First-principles data

PBEsol gives a sheet of HfS2Se6Sn3 a mean nearest-neighbor separation of 2.637 Å, a vertical distance between the top and bottom atoms of 3.225 Å, an a of 7.514 Å, a b lattice parameter of 12.98 Å, an average nearest-neighbor distance around Se (CN = 3) of 2.696 Å and an average nearest-neighbor distance around S (CN = 3) of 2.590 Å.
PBEsol predicts that the (11-20) surface of LaYO3 (P-3m1) (5.7 Å film) has a mean nearest-neighbor separation of 2.225 Å, a slab thickness d between the centres of the outermost atoms of 4.070 Å and a shortest interatomic distance of 2.082 Å.
PBE gives the (010) surface plane of O6Pb2SnTi (Amm2, orthorhombic) (8.0 Å film) a mean nearest-neighbor separation of 2.023 Å, a slab thickness d between the centres of the outermost atoms of 7.969 Å and a shortest interatomic distance of 1.785 Å.
PBE gives the (110) surface plane of CsCl-type CoGa (8.2 Å film) a mean nearest-neighbor separation of 2.457 Å, a slab thickness d between the centres of the outermost atoms of 6.488 Å and a shortest interatomic distance of 2.418 Å.
PBEsol gives the (001) surface plane of FeB-type SiTi (Pnma, orthorhombic) (19.9 Å film) a mean nearest-neighbor separation of 2.457 Å, a slab thickness d between the centres of the outermost atoms of 19.03 Å and a shortest interatomic distance of 2.368 Å.
PBEsol gives the (11-20) surface plane of Cr2SbTe (P-6m2, hexagonal) (8.0 Å film) a mean nearest-neighbor separation of 2.660 Å, a slab thickness d between the centres of the outermost atoms of 6.395 Å and a shortest interatomic distance of 2.628 Å.
PBE predicts that the (11-20) surface plane of ordered Ga0.5Al0.5P (P3m1, trigonal) (9.7 Å film) has a mean nearest-neighbor separation of 2.351 Å, a slab thickness d between the centres of the outermost atoms of 8.106 Å and a shortest interatomic distance of 2.309 Å.
PBEsol gives the (010) surface of NbMnP (Pnma) (3.6 Å film) a mean nearest-neighbor separation of 2.378 Å, a slab thickness d between the centres of the outermost atoms of 2.308 Å and a shortest interatomic distance of 2.344 Å.
PBEsol gives the (11-20) surface plane of PtSeTe (P3m1, trigonal) (7.8 Å film) a mean nearest-neighbor separation of 2.512 Å, a slab thickness d between the centres of the outermost atoms of 5.989 Å and a shortest interatomic distance of 2.411 Å.
PBE predicts that the (001) surface of Ni2Cu3 (C2/m) (4.0 Å film) has a mean nearest-neighbor separation of 2.440 Å, a slab thickness d between the centres of the outermost atoms of 2.901 Å and a shortest interatomic distance of 2.437 Å.
PBE predicts that a sheet of ordered Sn0.5Ge0.5Te1.5Se0.5 has a mean nearest-neighbor separation of 2.770 Å, a vertical distance between the top and bottom atoms of 3.643 Å, an a of 3.940 Å, a b lattice parameter of 6.775 Å, an average nearest-neighbor distance around Se (CN = 3) of 2.689 Å and an average nearest-neighbor distance around Te (CN = 3) of 2.908 Å.
PBE gives the (110) surface plane of Cs2Ni3Se4 (Fmmm, orthorhombic) (10.8 Å film) a mean nearest-neighbor separation of 2.588 Å, a slab thickness d between the centres of the outermost atoms of 8.871 Å and a shortest interatomic distance of 2.182 Å.
PBEsol gives the (10-10) surface plane of CsTaTe3 (P63/mmc, hexagonal) (13.8 Å film) a mean nearest-neighbor separation of 2.984 Å, a slab thickness d between the centres of the outermost atoms of 11.44 Å and a shortest interatomic distance of 2.766 Å.
LDA gives the (110) surface plane of chalcopyrite AgAlTe2 (6.6 Å film) a mean nearest-neighbor separation of 2.593 Å, a slab thickness d between the centres of the outermost atoms of 5.212 Å and a shortest interatomic distance of 2.522 Å.
PBE+D3(BJ) predicts that a sheet of 4H-NbSe2 (P-6m2, hexagonal) (4 layers) has a mean nearest-neighbor separation of 2.592 Å, a vertical distance between the top and bottom atoms of 21.95 Å and an average interlayer distance d of 6.189 Å.
PBE predicts that the (11-20) surface plane of AgAlCo (P3m1, trigonal) (7.0 Å film) has a mean nearest-neighbor separation of 2.478 Å, a slab thickness d between the centres of the outermost atoms of 5.846 Å and a shortest interatomic distance of 2.280 Å.
PBE+D3(BJ) gives a sheet of 2H epsilon-GaSe (4 layers) a mean nearest-neighbor separation of 2.467 Å, a vertical distance between the top and bottom atoms of 28.65 Å and an average interlayer distance d of 7.940 Å.
PBEsol gives the (010) surface plane of ordered Mg0.5Zn0.5O (Pmc21, orthorhombic) (5.6 Å film) a mean nearest-neighbor separation of 1.894 Å, a slab thickness d between the centres of the outermost atoms of 3.749 Å and a shortest interatomic distance of 1.889 Å.
PBEsol gives the (111) surface of cubic SrF2 (Fm-3m) (6.6 Å film) a mean nearest-neighbor separation of 2.466 Å, a slab thickness d between the centres of the outermost atoms of 4.927 Å and a shortest interatomic distance of 2.454 Å.
LDA predicts that the (001) surface plane of pyrite-type As2Pd (6.0 Å film) has a mean nearest-neighbor separation of 2.388 Å, a slab thickness d between the centres of the outermost atoms of 4.038 Å and a shortest interatomic distance of 2.387 Å.
LDA predicts that the (010) surface of Ga3Al2P5 (Cm) (5.7 Å film) has a mean nearest-neighbor separation of 2.319 Å, a slab thickness d between the centres of the outermost atoms of 4.237 Å and a shortest interatomic distance of 2.298 Å.
PBEsol predicts that the (110) surface plane of ordered In0.5Al0.5N (I-42d, tetragonal) (5.0 Å film) has a mean nearest-neighbor separation of 1.889 Å, a slab thickness d between the centres of the outermost atoms of 3.688 Å and a shortest interatomic distance of 1.803 Å.
r2SCAN gives the (110) surface of MgTaN2 (P4/mmm) (4.4 Å film) a mean nearest-neighbor separation of 2.098 Å, a slab thickness d between the centres of the outermost atoms of 2.334 Å and a shortest interatomic distance of 2.062 Å.
PBEsol gives the (001) surface plane of rock-salt LaS (8.7 Å film) a mean nearest-neighbor separation of 2.822 Å, a slab thickness d between the centres of the outermost atoms of 6.038 Å and a shortest interatomic distance of 2.734 Å.